When w-ZnS:Mg with Mg at 50% of cation sites (0 GPa, Zn24Mg24S48 quasirandom supercell, single configuration) is calculated with r2SCAN+rVV10 (remark: not checked against measurements), the thickness-extensional coupling factor squared, k_t² is 2.5 %. We ran GGA-PBEsol on ZnO:S (wurtzite, 8.33% of anion sites substituted) (variable-cell relaxation to zero stress, Zn48O44S4 supercell) (remark: not checked against measurements) and found that its thickness-extensional coupling factor squared, k_t² is 6.4 %. We ran LDA on w-ZnO:Ca with Ca at 25% of cation sites ((0001) thin film under -2% biaxial strain, one quasirandom Zn36Ca12O48 supercell) (remark: not checked against measurements) and found that its thickness-extensional coupling factor squared, k_t² is 11.2 %. When w-ZnS:Cd with Cd at 41.7% of cation sites (0 GPa, Zn28Cd20S48 quasirandom supercell, single configuration) is calculated with r²SCAN (remark: not checked against measurements), the thickness-extensional coupling factor squared, k_t² is 0.9 %. When Al-substituted wurtzite ZnO (cation-site fraction 4.17%) with compensating cation vacancies (cation-site fraction 2.08%) (0 GPa, Zn45Al2O48 quasirandom supercell, single configuration) is calculated with r²SCAN (remark: not checked against measurements), the thickness-extensional coupling factor squared, k_t² is 8.6 %. We ran HSE06 on vacancy-compensated Li-doped wurtzite ZnO (Li on 4.17% of cation sites, vacancies on 2.08% of O sites) (0 GPa, Zn46Li2O47 quasirandom supercell, single configuration) (remark: not checked against measurements) and found that its thickness-extensional coupling factor squared, k_t² is 7.5 %. We ran r2SCAN+rVV10 on w-GaN:Cr with Cr at 8.33% of cation sites (0 GPa, Ga44Cr4N48 quasirandom supercell, single configuration) (remark: not checked against measurements; the gap is narrow, which makes responses unsure) and found that its thickness-extensional coupling factor squared, k_t² is 1.7 %. We ran r²SCAN on wurtzite AlN:Mg,Zr (25 cation% Mg, 25 cation% Zr, substituted only in every second basal plane) (variable-cell relaxation to zero stress, Al24Mg12Zr12N48 supercell) (remark: the same calculation in r2SCAN+rVV10 missed its lab check) and found that its thickness-extensional coupling factor squared, k_t² is 15.0 %.